Calculated properties

With RPA, we obtain for cubic RbBH₄ (F4̄3m) (on the r2SCAN structure) a bulk modulus of 16 GPa. When RbBH4 (Fm-3m) is measured, the bulk modulus is 14.5 GPa.